DFT results

ferroelectric orthorhombic HfO2, V(Hf) center, charge -3, spin 1/2, about C1 symmetry, nucleus: Hf with 7 O at 2.02 to 2.24 Å, 2.11 Å from the atom with the most spin by DD-PBE0 on HSE06 geometries (remark: this charge is never the stable one; the electron may be partly the host's own; the isotropic part lacks core polarization) -> A_iso(¹⁷⁷Hf) -20.5 MHz, ¹⁷⁷Hf anisotropic hyperfine parameter b (A∥ = a + 2b) 1.06 MHz
OsAl in Pm-3m, No. 221, Cl bound to the Al vacancy by RPBE on rescaled r²SCAN geometries (remark: not checked against measurements; the lone vacancy reconstructs, with one Os atom moved from its own site to a site of Al) -> base-10 logarithm of the number of vacancies per host atom needed to bind half of the chlorine atoms at 100 °C -59.5, base-10 logarithm of the number of vacancies per host atom needed to bind half of the chlorine atoms at 400 °C -33.3, base-10 logarithm of the number of vacancies per host atom needed to bind half of the chlorine atoms at 800 °C -21.2
fluorine-passivated Si(100)-2×1 surface with one fluorine atom on each dimer atom, etch step F2(g) → F (on a further Si and a further Si) + F (on the site's neighbour Si), with the surface's Si-Si parted (the first reaction of F2 near the Si-Si dimer bond of (*O)2(*SiF)SiF; O inserted in two of its back bonds), supercell cross-section 1.18 nm² by r²SCAN+rVV10 (remark: so low a frequency is only rough) -> TS imag. freq. (lower limit) 61 cm^-1
Mo-terminated A15 Mo3Si(111) with a flat, clean surface, primitive 2D unit cell of the surface by r²SCAN -> first interlayer spacing relaxation (negative if contracted) -14.7 %
vacancy-compensated Ca-doped Pca2₁ HfO2, Ca on 6.25% of cation sites and vacancies on 3.12% of O sites, zero stress, single Hf30Ca2O62 SQS, single domain, axis 1 ∥ long axis, axis 3 ∥ P (fluorite reference) by r²SCAN+rVV10 (remark: not checked against measurements) -> elastic modulus C11 373 GPa, elastic modulus C22 379 GPa, elastic modulus C33 384 GPa, elastic modulus C23 128 GPa, elastic modulus C13 118 GPa, elastic modulus C12 148 GPa
dissociation of [Ce(C6H4O2)(H2O)7]⁺ into [Ce(C6H4O2)(OH)(H2O)4], 2 H2O and H⁺ in aqueous solution, ligand, in any protonation state: catecholate by LC-ωPBE-D3(BJ)/SMD//B3LYP-D4 with no outer waters and a literature proton hydration energy (remark: the same calculation in ωB97M-V/SMD missed its lab check; the method's mean absolute error on like measurements is 4.1 log units) -> pKa (25 °C) 11.2
bare Ge(100), with buckled dimers (p(2×2)), Cl atom (in Cl3Hf; bonded to Hf; Cl-Hf 2.30 Å) of the adsorbed product of the step HfCl4 → HfCl3* + Cl*, coverage 0.78 per nm² by r²SCAN ΔSCF on r²SCAN+rVV10 geometries (remark: not checked against measurements; the product may have lower forms) -> Cl 2p3/2 BE shift, initial-state part (reference: Cl bonded to Hf in gas-phase HfCl4) 0.13 eV
amorphous In-Zn oxide (In:Zn = 1:1), Zn atom (bonded to 4 O; 3.53 Å from the defect) at an O vacancy (charge +2; the missing O was bonded to 1 In and 3 Zn; nearest metals Zn at 2.0 Å, Zn at 2.2 Å, Zn at 2.5 Å, In at 2.6 Å and Zn at 3.4 Å) by r²SCAN (remark: not checked against measurements; a learned potential made the glass; without the cell's charged background, about 0.2 eV higher per unit of positive charge; with the core hole its sign may differ) -> Zn 1s BE shift (initial state only) vs. mean Zn BE of the defect-free film 0.62 eV, change in the atom's initial-state Zn 1s binding energy on introducing the defect 0.49 eV
single Ta-for-Si substitution 3.1 Å beneath the terminating Ni layer of δ-Ni2Si(100), axis convention b < a < c by RPBE on rescaled rev-vdW-DF2 geometries (remark: the same calculation in rev-vdW-DF2 missed its lab check on pure metals; the clean slab may be magnetic) -> reaction energy ΔE for host + Ta(s) → Ta-substituted host + Si(s) 1.55 eV
gaseous MgH(NEtMe)⁺, doublet, cation of: (ethylmethylamido)hydridomagnesium by ωB97X-D3(BJ) -> zero-point energy EZP 3.094 eV
a-InGaZnO (In:Ga:Zn = 2:1:1), O atom (of a hydroxyl; neighbours Zn at 1.94 Å (which has 4 O), Zn at 2.10 Å (5 O), In at 2.21 Å (5 O); H at 1.060 Å; 1.06 Å from the defect) at interstitial H (charge -1; as a hydroxyl; nearest metals Zn at 2.1 Å, Zn at 2.3 Å, Ga at 2.3 Å, In at 2.7 Å and In at 3.0 Å) by HSE06 on r²SCAN geometries (remark: such values missed their lab check; a learned potential made the glass; it may ionize in a larger cell; metals trap two of the electrons, and in HSE06 such forms are almost never as stable as charge +1) -> C_Q (e²qQ/h) of ¹⁷O 2.08 MHz, EFG asymmetry parameter η 0.48
elementary step CH3N(CH)CH3* + * → CH3N(CH)CH2* + H* on Cu(111) by r²SCAN+rVV10//rev-vdW-DF2 (remark: not checked against measurements) -> reaction energy with each species adsorbed separately 0.35 eV
MoO(NH) bound to the (001) face of β-Mo2N terminated by both molybdenum and nitrogen by rev-vdW-DF2 -> Bader charge on the adsorbate (net) -0.88 e, Δφ on adsorption at 1.08 nm² per adsorbate 0.09 eV, highest harmonic vibrational frequency of the adsorbate 3427 cm^-1
gaseous Al(dmap)3, dmap: 1-dimethylamino-2-propoxo by PBE0-D3(BJ) -> dipole moment μ 0.71 D, HOMO level -6.14 eV, calculated HOMO-LUMO separation 5.93 eV, zero-point energy (ZPE) 1368.1 kJ mol⁻¹, S° at T = 298 K 716 J/(mol K), harmonic wavenumber of the strongest infrared band 3018 cm^-1
the aqueous equilibrium [Al(H2O)6]³⁺ + C5H8NO2⁻ ⇌ [Al(C5H9NO2)(OH)(H2O)4]²⁺ + H2O, ligand, in any protonation state: L-prolinate by ωB97M-V/SMD//B3LYP-D4 with 12 explicit outer waters (remark: this method missed its lab check; the method's mean absolute error on like measurements is 1.8 log units) -> log stability constant (log₁₀ K) at 25 °C 7.8, standard Gibbs free energy of reaction at 25 °C -44.8 kJ mol⁻¹
aqueous-phase [Al(NO3)(H2O)5]2+, octahedral, singlet, ligand bound by 1 O; ligand, in any protonation state: nitrate by B3LYP-D4/C-PCM with no outer waters -> O-H bond distance (most positive H) 0.973 Å, zero-point vibrational energy 377.9 kJ mol⁻¹, aluminum coordination number (CN) 6
AlMe3 adsorbed on GaN(0001), with three F for every four top Ga atoms, undissociated, 0.95 molecules/nm² by RPBE-D3//r²SCAN+rVV10 (remark: not checked against measurements; the slab has an unscreened polarization field; at best metastable, as a reacted form is lower in r2SCAN+rVV10; a bond of the surface opens) -> Ead with ½ E(Al2Me6) as the gas-phase reference -2.53 eV
Ir(cyclo[CCH2CH2CHCHCH2CH2CH])(MeCp) adsorbed on Ir(111) precovered with 5.0 O per nm², cell cross-section 1.61 nm^2 by rev-vdW-DF2 -> shortest adsorbate-surface Ir-Ir bond length 2.57 Å, shortest C–Ir bond length between adsorbate and surface 2.04 Å, maximum C–C bond distance in the adsorbate 1.55 Å, r_max(Ir–C), adsorbate-internal bonds 2.23 Å
NCO⁻ formation from gaseous SnCl3(NCO) by electron-induced ion-pair dissociation, leaving SnCl3⁺ by PBE0-D3(BJ)//ωB97X-D3(BJ) (remark: not checked against measurements) -> thermochemical reaction threshold ΔE(0 K) 8.68 eV
carbon dangling bond back-bonded to three silicon atoms near the interface of Al2O3 with the (0001) face of 4H-SiC, 1.1 Å into the 4H-SiC from interface 2, the C face, (000-1), of 4H-SiC against Al2O3, Fermi level at the VBM of 4H-SiC, against H2 molecules by HISS (remark: one site in one model; not checked against measurements) -> formation energy in charge state +1, referenced to the H-passivated site 2.05 eV, formation energy in charge state 0, referenced to the H-passivated site 1.98 eV, formation energy in charge state -1, referenced to the H-passivated site 3.69 eV
MoSi2 in I4/mmm, Pd on Mo's site by LAK + defect scattering theory (remark: not checked against measurements; only the initial slope, as a whole at.% may add far less) -> Tr(Δρ0)/(3c) (c → 0) 160 μΩ cm per at.%
reaction Mo(CH2CHCH2)(Cp)* → Mo(Cp)* + CH2CHCH2* on Mo(321) by harmonic transition-state theory on RPBE//rev-vdW-DF2 -> log10 kf(200 °C) in s⁻¹ 4.0, log10 kf(300 °C) in s⁻¹ 5.7, log10 kf(400 °C) in s⁻¹ 7.0, log₁₀(k_−1/s⁻¹), reverse step, per site with θ = 1 for each reacting adsorbate, T = 300 °C 3.0
atomic N adsorbed on TiN(111), with a full layer of O in the places of the next N, coverage of 1.08 nm⁻² by r²SCAN+rVV10 (remark: an idealized termination; a bond of the surface opens) -> shortest bond from adsorbate N to surface Ti 1.97 Å, shortest N(ads)–N(surf) bond 1.37 Å
acid attack by aqueous H3O⁺ on the silicon nitride model cluster SiF3-NHSiH3 with hydrolysis of its Si–N bond, 3 added explicit waters, c(etchant) = 1 mol/L, along the associative path by ωB97M-V/C-PCM//B3LYP-D4 (remark: this method missed its lab check; probably too high, as the hydronium must stay beside the bond) -> Gibbs free energy of association of the separated reactants into the reactant complex at 25 °C 43.8 kJ mol⁻¹, ΔG‡(TS1) vs. separated reactants (Si–O formation, 25 °C) 72.3 kJ mol⁻¹, free-energy difference at 25 °C (first intermediate, an adduct, minus separated reactants) 61.3 kJ mol⁻¹, ΔG(separated reactants → TS2) at 25 °C with 2 H transfers in TS2 58.2 kJ mol⁻¹, G_rel of the product complex (25 °C, reference: infinitely separated reactants) -17.6 kJ mol⁻¹